Calculated properties

[LAK on r2SCAN geometries] a-InGaZnO4 at a low density of 5.53 g/cm³, O atom (bonded to 1 In and 2 Ga; 2.70 Å from the defect) at interstitial H (charge -1; as a hydroxyl; nearest metals Ga at 2.4 Å, In at 2.6 Å, In at 2.8 Å, Ga at 2.8 Å and In at 2.8 Å) (remark: such values missed their lab check; a learned potential made the glass; the structure isn't a minimum in HSE06; metals trap two of the electrons, and in HSE06 such forms are almost never as stable as charge +1; includes a lasting rearrangement of the glass): electric quadrupole coupling constant C_Q of the O-17 nucleus = 5.33 MHz
[PBE0-D3(BJ)//ωB97X-D3(BJ)] gas-phase ion-pair dissociation e⁻ + TaClBr → TaCl⁺ + Br⁻ + e⁻ (remark: not checked against measurements; a ground state's spin is unsure): thermochemical threshold at 0 K = 8.62 eV
[PBEsol on r2SCAN geometries] W2C (space group P-31m), copper diffusing by the vacancy mechanism, occupying the W lattice site, associated with a missing W atom (remark: not checked against measurements): E_b(solute–vacancy), with E_b > 0 for attraction = 0.12 eV
[RPBE on rescaled r2SCAN geometries] CuAl2 (space group I4/mcm), freestanding 0.95-nm-diameter nanowire oriented along the [110] direction, 42 atoms/cell, cell formula Al28Cu14: density of states at the Fermi level = 0.308 states/(eV atom)
[LAK ΔSCF on r2SCAN geometries] amorphous oxide of In and Zn in the atomic ratio 2:1, defect-free, melt-quenched sample 1 (remark: such values missed their lab check; a learned potential made the glass): change in the mean O 1s − In 3d binding energy difference relative to crystalline In2O3 = -0.17 eV, change in the mean O 1s − Zn 2p binding energy difference relative to crystalline ZnO = -0.58 eV
[DFT-r2SCAN] amorphous In-Ga-Zn oxide (In:Ga:Zn = 10:1:1), O atom (bonded to 4 In; 2.56 Å from the defect) at an O vacancy (charge +2; the missing O was bonded to 4 In; nearest metals In at 2.2 Å, In at 2.5 Å, In at 2.6 Å, In at 2.6 Å and In at 3.7 Å) (remark: such values missed their lab check; a learned potential made the glass): electric quadrupole coupling constant C_Q of the O-17 nucleus = -2.63 MHz, electric field gradient asymmetry parameter = 0.53
[HSE06 on r2SCAN geometries] amorphous phase of In-Ga-Zn-O with 3:1:2 cation stoichiometry, O atom (bonded to 1 In, 1 Ga and 2 Zn; 3.41 Å from the defect) at an O vacancy holding one H (charge +1; as H on metal; the missing O was bonded to 3 In and 1 Ga; nearest metals In at 2.0 Å, In at 2.2 Å, In at 2.3 Å, Ga at 2.8 Å and Zn at 3.2 Å) (remark: such values missed their lab check; a learned potential made the glass): electric quadrupole coupling constant C_Q of the O-17 nucleus = -3.62 MHz
[r2SCAN+rVV10//rev-vdW-DF2] CHNC(CH3)NC on Rh(111) (remark: the same calculation in rev-vdW-DF2 missed its lab check; the slab's lower magnetic state isn't used): formation energy referenced to gas-phase CH4, NH3 and H2 = 5.02 eV
[HSE06-D3(BJ)//r2SCAN+rVV10] amorphous AlOF, reaction Al* + 3 F* + pyridine(g) → Al vacancy + AlF3(py)(g) (py = pyridine) at a top Al atom (originally bonded to 4 F and 2 O), in a rebuilt form of the surface, 1.39 nm² cell (remark: not checked against measurements; one site of one small amorphous model): overall reaction energy, normalised to the number of atoms removed = 3.34 eV
[r2SCAN-D4//PBE0-D3(BJ)] gaseous [NiCl2]2 (remark: a ground state's spin is unsure): energy of the quintet relative to the singlet = 2.7 kJ/mol
[rev-vdW-DF2] AlH2Cl on Al-terminated γ-TiAl(110) (remark: this method missed its lab check; a bond is so stretched that an adsorbate may be little more than its pieces): chemisorption or physisorption energy (negative if bound) = -2.11 eV, formation energy with Al(s), HCl(g) and H2(g) as reference states = -2.29 eV
[rev-vdW-DF2] surface reaction N2H4(ads) + O(ads) → NH2NH(ads) + OH(ads) on Ru(0001) (remark: this method missed its lab check): energy barrier measured from the isolated adsorbed reactants = 0.58 eV
[ωB97M-V//PBE0-D3(BJ)] gas-phase reaction MoCp(CO)2(NO) → MoCp(CO)(NO) + CO (remark: this method missed its lab check; a ground state's spin is unsure): bond-breaking enthalpy at 298 K = 199.1 kJ mol⁻¹, reaction Gibbs energy, Δ_rG, at T = 298 K and p = 1 bar = 152 kJ mol⁻¹, reaction Gibbs energy, Δ_rG, at T = 500 K and p = 1 bar = 119 kJ mol⁻¹, reaction Gibbs energy, Δ_rG, at T = 700 K and p = 1 bar = 86 kJ mol⁻¹
[RPBE ΔSCF on r2SCAN+rVV10 geometries] clean RuAl(110), Mo atom (in Cl2MoO2; bonded to 2 O and 2 Cl, and to 2 Ru of the surface) of reacted MoO2Cl2 (split into Cl2MoO (on Al and Ru) and O (on Al and Ru)), adsorbed at an areal density of 1.00/nm² (remark: its lab check passed, but had no case like this; its calibration, in a metal, may not carry over; other products may be lower; less sure for a transition metal in a compound): E_B(Mo 3d5/2) (E_F = 0, calibrated to one experimental line) = 229.21 eV
[r2SCAN with HSE06 band edges] 3C-SiC (space group F-43m), beryllium replacing silicon (Be_Si): 0–0 transition energy for hole capture starting from charge state -2 = 1.43 eV, relaxation energy for hole capture in charge state -2 = 0.30 eV, mean phonon energy ħω for hole capture at q = -2 = 55 meV, lower bound to the Huang-Rhys S factor for hole capture at a centre in charge state -2 = 5.4, classical nonradiative hole-trapping barrier (defect charge -2 before capture) = 1.08 eV, FWHM at 300 K of the luminescence from hole capture by a centre of charge -2 = 0.34 eV
[r2SCAN ΔSCF on r2SCAN+rVV10 geometries] Si(100)(2×1) with 0.5 ML NH2 and 0.5 ML H paired on each dimer, with NH2 confined to one side of the row, surface N atom (bonded to 2 H and Si, and to Zr of the adsorbate; 0.1 Å above the adsorbate-free surface's top heavy atom; one of 2 alike) beside intact adsorbed ZrCl4, adsorbed at an areal density of 0.85/nm² (remark: its lab check passed, but had no case like this): N 1s binding energy (referenced to the vacuum level of the adsorbate-free surface, calibrated to one measured line) = 403.01 eV
[DFT-r2SCAN] O vacancy with 2 added F atoms near the amorphous HfO2/amorphous In2O3 interface, 2.4 Å deep in a-In2O3, measured from interface 1 (remark: one site in one model; a lower structure may be missing; not checked against measurements): ΔE_pass relative to F2 molecules, E_F at mid-gap of a-In2O3 (negative = exothermic) = -5.66 eV, E_pass for passivation with 2 HF molecules and H2 evolution, negative if exothermic, E_F = midgap of amorphous In2O3 = -0.02 eV
[r2SCAN+rVV10] single-silanol-terminated (101) surface of α-cristobalite SiO2 with a hydroxyl density of 4.9 nm⁻², etch step (*O)3SiH + HCl(g) → (*O)3SiCl + H2(g) (HCl replacing H), 1.63 nm² supercell: bond length d_Si–Cl in the product for the bond formed in the reaction = 2.05 Å
[LAK] extra H atom at an interstitial site in an Ru(0001)/a-HfO2/Ru(0001) sandwich, 7.5 Å from the electrode surface plane at interface 1, inside amorphous HfO2, 10.5×10¹³ cm⁻² (remark: one site in one model; includes a wider rearrangement of the stack; far spins add noise; only one void was searched; not checked against measurements): defect formation energy at the electrode Fermi level, referenced to H2 molecules = -0.74 eV
[HSE06 on r2SCAN geometries] amorphous phase of In-Ga-Zn-O with 2:3:1 cation stoichiometry, In atom (bonded to 6 O; to 5 O without the defect; 3.51 Å from the defect) at an O vacancy holding two H (charge +2; as one H on metal and a hydroxyl; the missing O was bonded to 2 In, 1 Ga and 1 Zn; nearest metals Ga at 1.8 Å, In at 2.2 Å, Zn at 2.5 Å, In at 2.5 Å and In at 3.6 Å) (remark: such values missed their lab check, which had only other elements; a learned potential made the glass): QCC C_Q for In-115 = 391 MHz
[ωB97M-V//r2SCAN+rVV10] HfF4 (bulk) (space group C2/c), etch reaction HfF4(s) + CF3COOH(g) → HfF3(CF3COO)(g) + HF(g) (remark: only r2SCAN+rVV10 has a lab check's verdict): overall reaction energy, normalised to the number of atoms removed = 3.00 eV
[r2SCAN with HSE06 band edges] zinc-blende AlP (space group F-43m), molybdenum replacing aluminum (Mo_Al) (remark: less sure for a partly filled d or f shell): (+1/0) donor level above the valence band = 1.62 eV, (+1/0) donor level below the conduction band = 0.66 eV
[LDA on r2SCAN+rVV10 geometries] shorted FeCAP made of (111)-oriented Pca21 Hf0.5Zr0.5O2 and Ru(0001) electrodes, 6 cation planes thick, ordered alloy, at -1% biaxial strain, hcp Ru strained to fit the film, abrupt single-domain model, polarization counted from cubic fluorite (remark: not checked against measurements): internal electric field along the film normal (positive along the polarization) = 1.4 MV/cm
[RPBE on rescaled r2SCAN geometries] CoSi (space group P2_13), isolated 0.66 nm thick (100) slab, thickness 12 atomic layers, each face terminated by Co and Si and cut 0.87 Å above the subsurface Co/Si layer, ordered N adatoms on the top face only, areal density 5.2 nm⁻² (remark: functionals differ widely on its moments): maximum atomic magnetic moment = 0.53 μ_B, minimum local magnetic moment (negative if antiparallel to the largest) = -0.02 μ_B, sum of local magnetic moments per 13-atom cell = 1.38 μ_B